Calculated properties

compound  space group  system  functional  remark  result  observed
ordered Zr0.5Ti0.5PtSn  R3m  neutral antisite Pt on the Zr sublattice, 24-atom cell, μ_i = μ_i(pure element)  PBE  -  E_form 3.84 eV  -
MgZn3O4  P3m1  Ga substituting for Zn (site 1 of 3), 1 in 12  PBE  -  a-axis lattice constant 3.296 angstrom; cell length c 10.57 angstrom; average distance from the dopant site to its 4 nearest neighbors 1.920 angstrom; relative variation of the volume per atom 0.703 %  -
zinc-blende CuI  -  -  PBE  -  computed band gap 1.08 eV  band gap = 2.95 eV (298 K)
ordered Mg0.5Cd0.5Se0.75Te0.25  Pmm2  neutral O interstitial defect, 32-atom cell, μ_i = μ_i(pure element)  revPBE+D3(BJ)  doubtful: it includes the strain energy of another functional's geometry  E_form -1.07 eV  -
In6Te3Se2S  Cm  isolated sheet, 1L  PBE+D3(BJ)  doubtful  E_vac − E_CBM 4.20 eV  -
CaC2-I(110) surface  -  13.5 Å thick  LAK  doubtful: it includes the strain energy of another functional's geometry  surface energy σ 0.47 J/m2  -
LiGdSe2  R-3m  (11-20) surface, 8.1 Å film  PBEsol  -  largest on-site spin moment 6.891 μ_B  -
r-BN  -  isolated sheet, 1L  rSCAN  doubtful: it includes the strain energy of another functional's geometry  formation energy -1.38 eV atom⁻¹  -
ordered SrSe0.25S0.75  Pm-3m  -  PBE  -  density ρ 3.798 g/cm3; mean distance to the closest neighbouring atom 3.063 angstrom; a-axis lattice constant 6.125 angstrom; average nearest-neighbor distance around S (CN = 6) 3.063 angstrom; average nearest-neighbor distance around Se (CN = 6) 3.063 angstrom  -
tetragonal ZrOS(100) surface  P4/nmm  19.9 Å thick  LDA  -  E_vac − E_VBM 6.10 eV  -
PtSnS4(110) surface  Imma  10.2 Å thick  PBE  doubtful: it includes the strain energy of another functional's geometry  surface energy σ 0.55 J/m2  -
ordered W0.5Mo0.5SSe  P-6m2  neutral W-site vacancy, 24 atoms per supercell  PBE  -  largest on-site spin moment 0.000 μ_B  -